Computed values

DFT (PBEsol) run on Heusler Co2FeSi, point defect Cd_Co, 1 out of 16 finished: DOS within ~0.4 eV of E_F = 1.028 states/eV per atom, degree of spin polarisation around E_F = -64.13 %, net magnetic moment of the simulation cell (spin only) = 40.31 Bohr magnetons, largest local magnetic moment (spin contribution) = 2.711 Bohr magnetons
DFT (PBEsol) run on La8Ge5Sb (I-4), neutral Sb-on-Ge antisite (site 2 of 2), 28-atom cell finished: DOS within ~0.4 eV of E_F = 0.668 states/eV per atom
HISS run on ordered Sn0.25Ge0.75 (I-42d, tetragonal) finished: DOS within ~0.4 eV of E_F = 0.008 states/eV per atom
r2SCAN+rVV10 run on Hf2TiSnTe8 (P2/m, monoclinic) finished: DOS within ~0.4 eV of E_F = 0.336 states/eV per atom